Computed values

Compound, System, Theory, Ionization energy [eV]
Hf1 Te1, "(11-20)-oriented film, film thickness ~7 Å", rev-vdW-DF2, 3.8